According to r2SCAN ΔSCF on r2SCAN+rVV10 geometries, a C atom (bonded to 2 H and 2 C) of intact adsorbed EtCOOH on hydroxylated anatase TiO₂(001) surface (4.7 terminal OH/nm²) (adsorption density 0.78 nm⁻²) (remark: not checked against measurements; the real surface's full reconstruction is left out) has a core-level C 1s binding-energy shift (relative to C bonded to 2 H and 2 C in gaseous EtCOOH) of -0.51 eV, an initial-state part of the C 1s shift (relative to C bonded to 2 H and 2 C in gaseous EtCOOH) of 0.74 eV and a final-state (screening) part of the C 1s shift (relative to C bonded to 2 H and 2 C in gaseous EtCOOH) of -1.25 eV.
At the PBEsol ΔSCF on r2SCAN+rVV10 geometries level, a C atom (in C2H3O2; bonded to 3 H and C) of reacted acetic acid (split into C2H3O2 (on Al) and H (on O)) on bare amorphous Al₂O₃ substrate (adsorption density 0.90 nm⁻²) (remark: not checked against measurements; one small patch, and a learned potential made the glass; other products may be lower) shows a C 1s core-level shift with respect to C bound to 3 H and another C in gaseous AcOH of -0.57 eV.